Calculated properties

HISS gives Pt on Si's site next to interstitial Na in diamond cubic Si (space group Fd-3m) (net spin 1 μB at charge +2 and 0 μB at charge +1) (remark: the spin is unsure; the pair isn't bound at some charges) a generalized coordinate change ΔQ, charge states +2/+1 of 2.67 amu^½ Å and a maximum ionic displacement between the +2 and +1 charge states of 0.17 Å.

HISS gives Ru at an interstitial site in monoclinic hafnium oxide (space group P2_1/c, no. 14) (total spin moment of 1 μB in the -1 charge state and 0 μB in the -2 charge state) (remark: one charge is never the lowest (negative U)) a generalized coordinate change ΔQ, charge states -1/-2 of 2.66 amu^½ Å and a maximum ionic displacement between the -1 and -2 charge states of 0.18 Å.

HISS gives Ge on Si's site next to a vacancy of N in beta-Si3N4 (space group P63/m) (on the N site with 3 Si neighbours at a mean 1.73 Å, net spin 1 μB at charge 0 and 0 μB at charge -1, in a metastable form at charge -1) a generalized coordinate change ΔQ, charge states 0/-1 of 2.80 amu^½ Å and a maximum ionic displacement between the 0 and -1 charge states of 0.27 Å.

DFT-r2SCAN gives a Ru atom occupying a Ga lattice site in hexagonal gallium nitride (M_tot = 1 μ_B at q = 0, M_tot = 2 μ_B at q = -1, metastable state at q = -1) (remark: one charge would lose its carrier to a band) a generalized coordinate change ΔQ, charge states 0/-1 of 2.08 amu^½ Å and a maximum ionic displacement between the 0 and -1 charge states of 0.17 Å.

DFT-HSE06 gives a Re atom occupying a Si lattice site in low quartz (silica) (total spin moment of 2 μB in the +1 charge state and 1 μB in the 0 charge state) a generalized coordinate change ΔQ, charge states +1/0 of 3.94 amu^½ Å and a maximum ionic displacement between the +1 and 0 charge states of 0.43 Å.

HISS gives a vacancy on the Si sublattice in beta-silicon carbide (M_tot = 2 μ_B at q = 0, M_tot = 3 μ_B at q = -1, metastable state at q = 0) (remark: may be a broken-symmetry spin state) a generalized coordinate change ΔQ, charge states 0/-1 of 0.69 amu^½ Å and a maximum ionic displacement between the 0 and -1 charge states of 0.06 Å.